formula  symmetry  system  functional  result
ZrNbRu  I4mm, no. 107  using the TaNbRu cell parameters  GGA-PBEsol  electronic DOS in a window of about ±0.2 eV centered on the Fermi energy 0.490 states/eV per atom; mean Fermi velocity ⟨vF⟩ 5.845 10⁵ m/s
Cd2V2O7  C2/m  -  PET-OMAD-S (machine-learned potential)  Voigt–Reuss–Hill shear modulus 26.32 GPa; modulus of elasticity (Hill average) 72.04 GPa; Hill-averaged Poisson ratio 0.368; longitudinal wave velocity of the polycrystalline aggregate 5.166 km s⁻¹; polycrystalline shear wave velocity 2.357 km s⁻¹; θD^el 328.4 K
CsZn4BiAs2  P4/mmm, no. 123  external pressure of 2 GPa  LDA  electronic DOS in a window of about ±0.2 eV centered on the Fermi energy 0.137 states/eV per atom
Ir2B  Pnnm, no. 58  -  GGA-PBEsol  density 17.89 g/cm³; mean NN distance 2.132 Å; lattice parameter a 4.460 Å; unit-cell parameter b 5.030 Å; cell length c 3.270 Å; mean Ir-site bond distance (CN = 3) 2.142 Å